Relaxed structures from a DFT study of an O vacancy near the interface of amorphous SiO2 on β-Ga2O3(-201)

They can include metastable forms and reference structures, such as a clean host or a free molecule. Learned potentials proposed many of the starting structures, and made any amorphous part.

A reaction's end (Ga60H2O156Si33), relaxed in r2SCAN:
251
Lattice="10.5862 0 0 0.3246 10.5813 0 0 0 27.0751" pbc="T T T"
Ga 4.074 6.867 0.328
Ga 7.967 0.604 0.355
Ga 10.249 2.905 0.658
Ga 1.734 4.79 0.691
O 9.76 1.122 0.817
O 3.491 5.191 0.855
O 5.806 7.2 0.911
O 8.029 9.418 0.926
O 1.426 3.041 1.089
O 8.924 6.541 1.092
O 2.024 0.356 1.201
Ga 6.356 8.863 1.346
O 10.723 8.883 1.287
O 6.936 1.664 1.407
O 3.013 8.031 1.399
O 4.113 2.406 1.481
O 6.293 4.497 1.466
O 5.118 10.143 1.525
O 9.068 3.876 1.605
O 0.815 6.003 1.694
Ga 4.551 4.118 2.222
Ga 0.14 0.102 2.276
Ga 5.312 1.238 2.344
Ga 7.435 3.254 2.319
Ga 6.59 6.125 2.332
Ga 9.015 8.486 2.308
Ga 2.466 2.123 2.4
Ga 3.511 9.636 2.423
Ga 1.46 7.569 2.451
Ga 9.687 5.482 2.567
O 7.192 8.016 2.996
O 0.776 1.557 3.298
O 1.701 9.345 3.335
O 9.524 10.081 3.28
O 2.974 3.701 3.401
O 5.076 5.704 3.388
O 10.044 7.31 3.438
O 3.475 0.772 3.46
O 5.783 2.896 3.466
O 7.951 5.334 3.471
O 6.363 0.12 3.642
O 8.528 2.299 3.671
O 0.138 4.401 3.749
O 4.535 8.566 3.68
O 2.32 6.556 3.798
Ga 8.029 0.627 4.187
Ga 10.226 2.704 4.214
Ga 1.851 4.838 4.253
Ga 4.047 6.896 4.271
Ga 6.191 9.068 4.276
Ga 1.559 9.457 5.236
Ga 3.429 0.971 5.309
Ga 5.613 3.111 5.277
Ga 7.791 5.255 5.314
Ga 9.957 7.351 5.308
O 5.114 1.436 5.881
O 7.301 3.581 5.882
O 9.484 5.678 5.909
O 1.052 7.804 5.867
O 3.237 9.872 5.854
O 0.074 0.078 6.017
O 6.604 6.454 6.034
O 8.748 8.549 6.002
O 7.906 0.748 6.065
O 2.279 2.182 6.084
O 10.113 2.843 6.086
O 4.461 4.293 6.087
O 1.702 4.948 6.114
O 3.872 7.063 6.115
O 6.036 9.197 6.097
Ga 9.415 10.077 7.047
Ga 6.121 0.398 7.136
Ga 0.725 1.597 7.093
Ga 8.326 2.494 7.09
Ga 2.922 3.704 7.131
Ga 10.535 4.579 7.123
Ga 5.079 5.827 7.113
Ga 2.111 6.702 7.096
Ga 7.227 7.96 7.116
Ga 4.26 8.837 7.128
O 9.529 1.257 8.098
O 3.308 5.453 8.132
O 0.569 6.116 8.14
O 5.478 7.586 8.105
O 2.714 8.236 8.121
O 7.647 9.715 8.09
O 4.885 10.39 8.126
O 6.803 1.912 8.187
O 1.137 3.352 8.169
O 8.981 3.982 8.185
O 1.737 0.531 8.328
O 6.132 4.762 8.332
O 8.285 6.857 8.304
O 10.445 8.993 8.255
O 3.955 2.652 8.385
Ga 9.978 7.32 8.84
Ga 7.812 5.189 8.921
Ga 1.547 9.435 8.863
Ga 3.414 0.983 8.983
Ga 5.63 3.108 8.983
Ga 9.395 1.392 9.944
Ga 1.004 3.474 10.048
Ga 3.167 5.58 9.988
Ga 5.313 7.722 9.967
Ga 7.48 9.865 9.959
O 7.039 8.139 10.414
O 9.205 10.296 10.412
O 4.865 6.018 10.483
O 0.464 1.819 10.592
O 2.687 3.926 10.621
O 9.876 7.37 10.695
O 4.232 8.977 10.686
O 1.368 9.489 10.699
O 6.032 0.41 10.834
O 3.206 1.193 10.797
O 5.665 3.288 10.844
O 7.716 5.25 10.794
O 2.064 6.826 10.769
O 10.407 4.625 10.936
O 8.369 2.329 11.283
Ga 8.037 7.093 11.612
Ga 10.276 9.232 11.617
Ga 0.532 6.235 11.711
Ga 2.74 8.425 11.747
Ga 5.792 4.978 11.812
Ga 1.546 0.749 11.903
Ga 6.489 1.881 11.981
Ga 3.611 2.853 12.02
Ga 8.825 4.181 11.997
Ga 4.721 10.499 11.967
O 8.701 8.711 12.468
O 6.444 6.519 12.635
O 10.445 0.213 12.671
O 2.995 10.056 12.702
O 4.828 1.639 12.797
O 0.792 7.953 12.848
O 1.996 2.351 12.927
O 4.253 4.477 12.858
O 9.08 6.033 12.938
Ga 9.19 1.455 12.974
O 1.481 5.208 13.008
O 3.723 7.341 12.984
O 7.101 3.768 13.172
O 5.753 9.419 13.203
O 7.538 0.801 13.379
O 9.755 3.154 13.363
Ga 3.147 5.758 13.595
Ga 7.532 9.566 13.557
Ga 0.918 3.584 13.733
Ga 5.454 7.672 13.715
Si 8.538 6.661 14.422
O 7.461 7.894 14.533
Si 0.681 7.977 14.484
Si 7.132 3.973 14.826
O 1.769 6.895 15.037
O 9.879 7.355 15.044
O 0.996 9.457 15.032
O 8.005 5.314 15.174
O 0.836 4.224 15.443
O 5.648 4.222 15.425
O 4.878 7.194 15.375
O 9.415 0.628 15.576
O 7.697 2.638 15.58
O 3.202 5.189 15.764
Si 1.568 5.541 15.964
Si 0.307 0.07 16.056
O 1.341 1.332 16.157
O 3.63 2.732 16.207
Si 8.168 1.327 16.396
Si 4.359 4.165 16.368
Si 4.906 7.972 16.748
O 6.965 0.286 16.771
O 3.919 9.285 16.822
Si 2.448 2.095 17.103
O 6.436 8.439 17.082
O 0.837 6.06 17.282
O 0.558 9.965 17.499
O 8.827 1.694 17.824
O 4.695 4.546 17.914
Si 6.826 9.76 17.914
O 4.345 7.09 18.008
O 3.16 1.048 18.069
O 1.949 3.259 18.124
Si 3.871 10.094 18.235
O 7.939 4.013 18.442
H 10.304 3.647 18.737
O 5.437 10.095 18.744
Si 4.981 5.87 18.845
Si 0.283 6.379 18.77
Si 0.995 9.428 18.948
O 8.078 9.471 18.922
Si 8.186 2.539 19.034
O 6.574 6.166 18.961
O 9.269 6.19 18.978
O 0.626 7.885 19.136
O 2.606 9.548 19.134
Si 7.921 5.365 19.328
Si 1.014 3.787 19.354
O 6.748 1.942 19.534
O 1.159 5.377 19.689
O 10.516 10.197 19.95
O 9.175 2.505 20.316
O 4.33 5.791 20.326
Si 8.96 9.713 20.268
H 9.756 1.749 20.444
O 1.266 3.078 20.785
O 7.804 4.884 20.865
O 7.89 0.251 21.14
Si 6.706 1.341 21.059
O 9.082 8.427 21.245
O 5.301 0.593 21.316
O 3.161 10.023 21.74
O 3.306 2.1 21.902
Si 4.289 5.469 21.932
Si 3.911 0.638 22.122
O 7.041 2.53 22.102
Si 2.175 3.214 22.131
Si 7.134 4.148 22.152
O 2.918 4.646 22.237
O 5.586 4.58 22.275
O 0.768 8.556 22.592
Si 9.702 8.465 22.754
O 4.361 6.761 22.917
Si 2.025 9.564 22.855
O 1.034 0.393 23.247
O 8.062 4.641 23.377
O 1.302 2.926 23.494
O 9.165 7.123 23.486
O 9.152 9.805 23.508
O 4.236 0.514 23.702
O 2.923 9.049 24.088
Si 8.12 6.058 24.167
O 6.606 6.564 24.233
Si 0.807 1.59 24.285
Si 5.107 7.14 24.343
O 5.432 8.741 24.506
O 9.815 1.484 24.641
Si 4.261 9.822 24.637
Si 8.886 0.135 24.853
O 7.585 0.653 25.636
O 4.201 6.713 25.597
O 1.595 1.363 25.708
O 8.59 5.779 25.672
O 9.837 9.662 25.927
O 4.002 10.382 26.135
O 10.728 7.21 26.304
O 1.714 9.354 26.349
Si 2.178 0.148 26.645
O 10.659 4.638 26.717
Si 0.29 8.754 26.71
Si 9.706 6.024 26.789

A reaction's end (Ga60H2O156Si33), relaxed in HSE06:
251
Lattice="10.5862 0 0 0.3246 10.5813 0 0 0 27.0751" pbc="T T T"
Ga 4.11 6.854 0.308
Ga 8.005 0.596 0.395
Ga 10.269 2.893 0.664
Ga 1.761 4.772 0.687
O 3.515 5.18 0.822
O 9.791 1.11 0.855
O 5.828 7.186 0.923
O 8.054 9.405 0.925
O 1.44 3.029 1.091
O 8.98 6.538 1.055
O 2.105 0.333 1.189
O 10.79 8.875 1.286
O 6.949 1.65 1.419
O 3.042 8.01 1.39
Ga 6.384 8.846 1.351
O 4.131 2.392 1.487
O 6.3 4.484 1.477
O 5.148 10.122 1.536
O 9.077 3.863 1.592
O 0.843 5.978 1.7
Ga 4.56 4.102 2.216
Ga 0.16 0.081 2.29
Ga 5.326 1.225 2.349
Ga 7.445 3.243 2.317
Ga 6.583 6.111 2.346
Ga 9.04 8.468 2.295
Ga 2.485 2.105 2.394
Ga 1.491 7.552 2.434
Ga 3.531 9.623 2.417
Ga 9.697 5.468 2.546
O 7.205 8.008 2.993
O 0.795 1.54 3.296
O 1.717 9.328 3.335
O 9.535 10.061 3.271
O 2.973 3.698 3.38
O 5.072 5.691 3.387
O 10.039 7.289 3.426
O 3.486 0.757 3.463
O 5.79 2.879 3.469
O 7.957 5.326 3.46
O 6.377 0.103 3.644
O 8.542 2.277 3.663
O 0.138 4.383 3.74
O 4.545 8.547 3.678
O 2.325 6.544 3.796
Ga 8.041 0.609 4.183
Ga 10.236 2.687 4.207
Ga 1.848 4.827 4.24
Ga 4.047 6.885 4.271
Ga 6.195 9.056 4.272
Ga 1.552 9.423 5.235
Ga 3.42 0.937 5.311
Ga 5.605 3.077 5.278
Ga 7.782 5.226 5.305
Ga 9.942 7.322 5.297
O 3.227 9.839 5.848
O 5.103 1.403 5.877
O 7.294 3.552 5.869
O 9.472 5.65 5.894
O 1.036 7.772 5.854
O 0.064 0.037 6.022
O 6.591 6.413 6.036
O 8.735 8.51 6.007
O 7.902 0.714 6.058
O 2.269 2.14 6.094
O 10.106 2.808 6.077
O 4.449 4.25 6.093
O 1.691 4.913 6.103
O 3.859 7.027 6.112
O 6.024 9.163 6.091
Ga 9.396 10.041 7.043
Ga 6.099 0.363 7.136
Ga 0.706 1.561 7.09
Ga 8.308 2.461 7.082
Ga 2.903 3.67 7.125
Ga 10.515 4.546 7.112
Ga 5.06 5.79 7.107
Ga 2.089 6.668 7.088
Ga 7.205 7.925 7.111
Ga 4.238 8.803 7.127
O 9.502 1.224 8.094
O 3.279 5.416 8.124
O 0.539 6.088 8.121
O 5.449 7.552 8.099
O 2.683 8.206 8.105
O 7.615 9.683 8.088
O 4.854 10.362 8.117
O 6.777 1.884 8.168
O 1.107 3.319 8.163
O 8.954 3.956 8.165
O 1.705 0.489 8.329
O 6.104 4.723 8.329
O 8.254 6.818 8.3
O 10.414 8.954 8.256
O 3.927 2.616 8.389
Ga 9.944 7.281 8.833
Ga 7.782 5.151 8.914
Ga 1.516 9.393 8.863
Ga 3.379 0.95 8.978
Ga 5.604 3.069 8.977
Ga 9.354 1.339 9.937
Ga 0.958 3.425 10.04
Ga 3.133 5.524 9.978
Ga 5.275 7.67 9.961
Ga 7.431 9.823 9.958
O 6.995 8.094 10.408
O 9.153 10.25 10.409
O 4.823 5.971 10.474
O 0.418 1.773 10.583
O 2.634 3.881 10.617
O 9.826 7.303 10.686
O 4.191 8.915 10.688
O 1.318 9.412 10.696
O 5.982 0.371 10.825
O 3.148 1.145 10.791
O 5.633 3.246 10.833
O 7.67 5.201 10.787
O 2.037 6.768 10.771
O 10.367 4.575 10.938
O 8.323 2.292 11.268
Ga 7.979 7.038 11.61
Ga 10.224 9.172 11.61
Ga 0.503 6.183 11.689
Ga 2.702 8.369 11.744
Ga 5.733 4.926 11.812
Ga 1.489 0.703 11.912
Ga 6.421 1.845 11.987
Ga 3.537 2.802 12.022
Ga 8.775 4.139 11.988
Ga 4.665 10.456 11.953
O 8.647 8.65 12.459
O 10.379 0.173 12.638
O 6.367 6.477 12.631
O 2.939 10.004 12.684
O 4.755 1.59 12.781
O 4.193 4.423 12.839
O 0.683 7.855 12.836
Ga 9.121 1.413 12.924
O 1.923 2.313 12.93
O 1.418 5.162 13.021
O 8.952 5.945 12.951
O 3.649 7.284 13.014
O 6.973 3.671 13.196
O 5.701 9.379 13.176
O 7.481 0.75 13.34
O 9.687 3.103 13.347
Ga 7.478 9.519 13.531
Ga 3.089 5.686 13.599
Ga 0.839 3.545 13.74
Ga 5.383 7.646 13.715
Si 8.388 6.572 14.418
Si 0.528 7.876 14.466
O 7.38 7.859 14.522
Si 6.973 3.865 14.849
O 9.757 7.203 15.046
O 0.803 9.376 14.952
O 1.644 6.871 15.07
O 7.763 5.263 15.169
O 0.733 4.199 15.448
O 4.845 7.277 15.409
O 5.476 3.966 15.508
O 7.659 2.581 15.585
O 3.123 5.167 15.648
O 9.202 0.397 15.655
Si 1.479 5.508 15.958
Si 0.436 10.443 16.098
O 1.116 1.133 16.246
O 3.201 2.787 16.399
Si 4.147 4.089 16.397
Si 8.125 1.323 16.481
Si 4.861 8.073 16.765
O 3.877 9.386 16.84
O 6.864 0.455 17.024
O 6.373 8.565 17.161
Si 2.06 2.015 17.253
O 0.902 5.955 17.374
O 0.463 9.574 17.449
O 9.034 1.747 17.744
O 4.429 4.575 17.921
O 4.276 7.162 17.984
Si 6.706 9.859 18.058
O 2.941 1.067 18.194
O 1.21 2.969 18.245
O 8.252 4.154 18.225
Si 3.749 10.131 18.282
Si 10.69 6.289 18.747
O 9.073 6.514 18.717
Si 4.843 5.901 18.791
O 6.451 6.037 18.807
O 5.292 10.172 18.838
Si 0.946 9.212 18.945
Si 8.758 2.785 18.952
Si 7.906 5.457 19.113
O 2.533 9.453 19.137
O 7.904 9.581 19.125
O 0.714 7.662 19.3
O 7.357 2.24 19.643
Si 0.43 3.406 19.629
O 0.371 5.034 19.709
O 10.5 10.102 19.853
O 4.249 5.936 20.293
Si 8.964 9.806 20.328
O 7.909 4.947 20.659
O 1.346 3.042 20.904
Si 6.952 1.573 21.065
O 8.115 0.459 21.237
O 5.501 0.871 21.204
O 9.081 8.556 21.345
O 3.325 10.236 21.684
Si 4.314 5.607 21.892
O 3.497 2.271 21.981
Si 7.226 4.369 22.014
Si 4.126 0.81 22.076
O 7.128 2.753 22.145
O 5.688 4.797 22.112
H 9.389 1.7 22.188
Si 2.281 3.299 22.198
O 2.972 4.766 22.236
O 9.792 2.565 22.298
O 0.895 8.745 22.52
Si 9.841 8.627 22.781
Si 2.17 9.752 22.78
O 4.433 6.863 22.912
H 9.284 2.987 22.993
O 1.171 0.553 23.231
O 8.202 4.887 23.195
O 9.345 9.982 23.54
O 4.507 0.561 23.632
O 1.547 3.052 23.65
O 9.31 7.311 23.565
O 3.059 9.201 24.002
Si 8.238 6.214 24.133
O 6.703 6.643 24.222
Si 0.971 1.695 24.333
Si 5.195 7.204 24.337
O 5.539 8.791 24.51
Si 4.41 9.914 24.582
O 10.008 1.547 24.826
Si 9.049 0.211 24.94
O 8.703 5.811 25.608
O 4.292 6.753 25.579
O 7.722 0.724 25.667
O 1.772 1.393 25.73
O 9.913 9.651 25.963
O 4.123 10.418 26.095
O 0.251 7.209 26.317
O 1.81 9.369 26.321
Si 2.301 0.15 26.636
O 10.698 4.63 26.715
Si 0.397 8.755 26.716
Si 9.784 6.035 26.769

A reaction's end (Ga60H2O156Si33), relaxed in HSE06:
251
Lattice="10.5862 0 0 0.3246 10.5813 0 0 0 27.0751" pbc="T T T"
Ga 4.109 6.882 0.287
Ga 7.996 0.632 0.374
Ga 10.268 2.927 0.66
Ga 1.762 4.8 0.688
O 9.785 1.145 0.831
O 3.515 5.209 0.808
O 5.825 7.213 0.91
O 8.046 9.438 0.907
O 1.439 3.058 1.096
O 8.963 6.556 1.054
O 2.054 0.36 1.213
Ga 6.38 8.874 1.337
O 10.745 8.917 1.267
O 6.945 1.675 1.415
O 3.039 8.04 1.375
O 4.122 2.412 1.485
O 6.298 4.505 1.466
O 5.141 10.147 1.54
O 9.075 3.891 1.588
O 0.835 6.016 1.682
Ga 4.56 4.125 2.208
Ga 0.155 0.112 2.276
Ga 5.323 1.249 2.344
Ga 7.444 3.267 2.31
Ga 6.586 6.135 2.329
Ga 9.034 8.502 2.29
Ga 2.478 2.132 2.404
Ga 1.493 7.577 2.422
Ga 3.529 9.641 2.421
Ga 9.692 5.498 2.543
O 7.204 8.035 2.978
O 0.787 1.566 3.295
O 1.711 9.34 3.325
O 9.532 10.093 3.263
O 2.975 3.725 3.376
O 5.074 5.713 3.372
O 10.036 7.315 3.419
O 3.48 0.775 3.461
O 5.787 2.901 3.461
O 7.953 5.347 3.454
O 6.375 0.127 3.64
O 8.538 2.304 3.657
O 0.14 4.409 3.728
O 4.545 8.564 3.674
O 2.328 6.563 3.781
Ga 8.039 0.635 4.176
Ga 10.232 2.715 4.2
Ga 1.848 4.85 4.236
Ga 4.05 6.9 4.263
Ga 6.197 9.076 4.263
Ga 1.558 9.43 5.227
Ga 3.428 0.944 5.309
Ga 5.612 3.086 5.273
Ga 7.787 5.235 5.298
Ga 9.949 7.331 5.289
O 1.044 7.778 5.846
O 3.234 9.845 5.84
O 5.113 1.411 5.871
O 7.3 3.561 5.862
O 9.479 5.658 5.884
O 0.074 0.044 6.014
O 6.599 6.422 6.029
O 8.744 8.519 5.999
O 7.91 0.725 6.051
O 2.278 2.15 6.085
O 10.113 2.82 6.069
O 4.457 4.259 6.085
O 1.698 4.923 6.096
O 3.867 7.035 6.104
O 6.035 9.171 6.083
Ga 9.407 10.048 7.032
Ga 6.111 0.37 7.13
Ga 0.716 1.569 7.079
Ga 8.316 2.468 7.075
Ga 2.913 3.677 7.117
Ga 10.524 4.553 7.105
Ga 5.07 5.797 7.099
Ga 2.099 6.675 7.082
Ga 7.216 7.931 7.102
Ga 4.249 8.809 7.12
O 9.513 1.228 8.083
O 3.29 5.421 8.116
O 0.55 6.094 8.111
O 5.462 7.556 8.091
O 2.695 8.212 8.096
O 7.629 9.687 8.081
O 4.865 10.367 8.105
O 6.788 1.889 8.161
O 1.118 3.322 8.154
O 8.965 3.961 8.153
O 10.427 8.961 8.246
O 1.717 0.497 8.319
O 6.117 4.729 8.319
O 8.268 6.825 8.291
O 3.94 2.621 8.377
Ga 9.959 7.288 8.825
Ga 7.795 5.157 8.902
Ga 1.529 9.401 8.852
Ga 3.393 0.954 8.967
Ga 5.616 3.075 8.967
Ga 9.376 1.326 9.924
Ga 0.978 3.417 10.031
Ga 3.15 5.518 9.972
Ga 5.297 7.661 9.955
Ga 7.457 9.809 9.953
O 7.018 8.082 10.402
O 9.18 10.237 10.406
O 4.843 5.96 10.465
O 0.437 1.764 10.576
O 2.658 3.869 10.605
O 9.853 7.306 10.678
O 4.217 8.91 10.676
O 1.343 9.416 10.686
O 6.01 0.351 10.826
O 3.176 1.136 10.781
O 5.647 3.235 10.825
O 7.692 5.196 10.774
O 2.05 6.762 10.753
O 10.381 4.567 10.916
O 8.339 2.272 11.252
Ga 8.003 7.028 11.605
Ga 10.252 9.161 11.61
Ga 0.516 6.174 11.678
Ga 2.725 8.36 11.727
Ga 5.753 4.916 11.804
Ga 1.519 0.683 11.894
Ga 6.451 1.829 11.973
Ga 3.571 2.787 12.008
Ga 8.794 4.127 11.971
Ga 4.697 10.437 11.952
O 8.674 8.634 12.457
O 10.412 0.156 12.64
O 6.399 6.459 12.625
O 2.971 9.99 12.675
O 4.79 1.575 12.774
O 4.215 4.41 12.836
O 0.739 7.86 12.832
Ga 9.149 1.395 12.9
O 1.958 2.287 12.911
O 9.011 5.945 12.927
O 1.445 5.135 12.982
O 3.687 7.265 12.969
O 7.024 3.673 13.163
O 5.728 9.352 13.185
O 7.522 0.718 13.341
O 9.713 3.086 13.319
Ga 7.504 9.49 13.537
Ga 3.105 5.684 13.576
Ga 0.867 3.518 13.699
Ga 5.409 7.615 13.712
Si 8.468 6.559 14.409
O 7.422 7.818 14.526
Si 0.618 7.866 14.467
Si 7.053 3.853 14.819
O 1.723 6.795 15.011
O 9.83 7.213 15.029
O 0.9 9.362 14.985
O 7.898 5.218 15.147
O 0.777 4.137 15.412
O 4.79 7.212 15.375
O 7.663 2.506 15.511
O 5.58 4.043 15.484
O 3.16 5.059 15.697
O 9.324 0.423 15.754
Si 1.536 5.435 15.93
Si 0.553 10.428 16.154
O 1.232 1.13 16.331
O 3.52 2.608 16.335
Si 8.088 1.25 16.438
Si 4.268 4.041 16.403
Si 4.791 7.975 16.753
O 6.852 0.272 16.863
O 3.843 9.313 16.859
O 6.317 8.423 17.124
Si 2.319 1.978 17.228
O 0.892 5.968 17.28
O 0.56 9.501 17.465
O 8.698 1.79 17.822
O 4.552 4.53 17.934
O 4.167 7.07 17.968
Si 6.704 9.73 17.976
O 1.793 3.241 18.121
O 7.747 4.178 18.194
O 3.003 0.974 18.265
Si 3.765 10.02 18.327
Si 10.615 6.167 18.627
O 9.01 6.44 18.558
Si 4.796 5.877 18.842
O 5.33 10.048 18.832
Si 8.036 2.761 18.91
O 6.366 6.231 18.98
Si 0.972 9.056 18.961
O 7.938 9.448 18.997
Si 7.792 5.519 19.102
O 2.558 9.318 19.189
O 0.684 7.49 19.281
O 10.707 4.754 19.394
O 6.646 2.143 19.519
Si 0.99 3.392 19.534
O 0.324 1.929 19.584
O 10.502 9.912 19.86
H 8.93 2.919 20.031
Si 8.928 9.749 20.241
O 4.165 5.829 20.345
H 10.526 1.558 20.376
O 7.962 5.051 20.644
O 8.099 0.529 20.947
Si 6.833 1.536 21.023
O 1.662 3.656 20.961
O 5.494 0.744 21.438
O 8.955 8.579 21.361
O 3.285 10.22 21.737
O 3.48 2.263 22
O 7.292 2.754 21.992
Si 7.336 4.38 21.983
Si 4.434 5.639 21.957
O 5.8 4.812 22.107
Si 4.062 0.788 22.181
Si 2.436 3.433 22.34
O 0.821 8.78 22.529
O 3.229 4.798 22.632
Si 9.759 8.674 22.772
Si 2.116 9.744 22.819
O 4.575 6.974 22.862
O 1.143 0.573 23.238
O 8.266 4.913 23.183
O 9.243 10.046 23.488
O 1.472 3.069 23.618
O 9.302 7.357 23.589
O 4.336 0.621 23.763
O 2.997 9.177 24.044
Si 8.261 6.223 24.136
Si 0.937 1.714 24.34
O 6.739 6.687 24.259
Si 5.241 7.262 24.343
O 5.526 8.857 24.547
O 9.95 1.615 24.72
Si 4.332 9.909 24.653
Si 8.989 0.281 24.883
O 8.705 5.795 25.61
O 4.304 6.789 25.554
O 7.688 0.793 25.655
O 1.712 1.418 25.747
O 9.882 9.716 25.899
O 4.056 10.403 26.165
O 10.783 7.255 26.302
O 1.748 9.404 26.328
Si 2.234 0.172 26.665
O 10.707 4.659 26.714
Si 0.325 8.802 26.693
Si 9.773 6.053 26.771
